First-principles data

MgCd3Zn2O6 (space group Cm)
functional: optB88-vdW
reciprocal of the direction-averaged inverse hole effective mass: 0.341 m_0

O (space group C2/m, #12), under 3 GPa
functional: r2SCAN
remark: doubtful
reciprocal of the direction-averaged inverse hole effective mass: 2.240 m_0

C26H12S8 (space group P-1, #2)
functional: LDA
remark: doubtful
reciprocal of the direction-averaged inverse hole effective mass: 1.095 m_0

NbLu2LiO6 (space group P2_1/c, #14), -1.6% biaxial strain parallel to (010)
functional: HISS+SOC
remark: doubtful
reciprocal of the direction-averaged inverse hole effective mass: 2.734 m_0

CO2 (space group P4_2/mnm, #136)
functional: r²SCAN+rVV10
remark: doubtful
reciprocal of the direction-averaged inverse hole effective mass: 2.675 m_0

Sr3N2 (space group C2/m, #12), uniaxial strain ε = +3% along [100]
functional: PBEsol
reciprocal of the direction-averaged inverse hole effective mass: 1.407 m_0
E_strain: 1.706 meV/atom
uniaxial tensile stress (negative in compression): 0.850 GPa

InScSi2O7 (space group Imma, #74), -3% biaxial strain parallel to (001)
functional: LAK
remark: doubtful
reciprocal of the direction-averaged inverse hole effective mass: 1.489 m_0

InNbO4 (space group P2/c), +2% biaxial strain in the (001) plane, other dimensions held
functional: PBEsol
reciprocal of the direction-averaged inverse hole effective mass: 2.017 m_0
average in-plane normal stress (+ tensile, − compressive): 7.136 GPa

BAlN2 (space group Pca2_1, #29), +3% biaxial strain parallel to (001)
functional: PBEsol
reciprocal of the direction-averaged inverse hole effective mass: 0.686 m_0
E_strain: 23.66 meV/atom
average in-plane normal stress (+ tensile, − compressive): 15.50 GPa

C2H6Cl5SeTa (space group Cmc2_1, #36), +3.38% shear deformation between [001] and [100]
functional: rVV10
reciprocal of the direction-averaged inverse hole effective mass: 3.399 m_0
E_strain: -0.078 meV/atom
σ_shear: 0.022 GPa

GeBi2Te4 (space group R3m, #160), ordering with R3m symmetry, 30% of pairs unlike
functional: r²SCAN+rVV10
remark: doubtful: the gap is so narrow that the bands may be inverted
reciprocal of the direction-averaged inverse hole effective mass: 0.344 m_0

C6Al2Cl10N2S4 (space group P-1, #2), under 0.5 GPa
functional: rVV10
reciprocal of the direction-averaged inverse hole effective mass: 2.644 m_0

tetragonal WBaO4, +4.5% shear deformation between [001] and [110]
functional: r2SCAN
remark: doubtful
reciprocal of the direction-averaged inverse hole effective mass: 3.054 m_0

In3Os (space group P4_2/mnm, #136)
functional: BEEF-vdW
reciprocal of the direction-averaged inverse hole effective mass: 0.353 m_0
Hill shear modulus: 51.02 GPa
VRH-averaged elastic modulus E: 127.9 GPa
elastic constant C11: 152.1 GPa
elastic constant C12: 58.38 GPa

lapieite (NiCuSbS3)
functional: r2SCAN
reciprocal of the direction-averaged inverse hole effective mass: 0.873 m_0

Hg2GaAlCl4 (space group Cm)
functional: r2SCAN
reciprocal of the direction-averaged inverse hole effective mass: 0.234 m_0
Hill shear modulus: 4.25 GPa
VRH-averaged elastic modulus E: 11.30 GPa
VRH Poisson's ratio: 0.329
polycrystalline longitudinal elastic wave velocity v_l: 1.923 km/s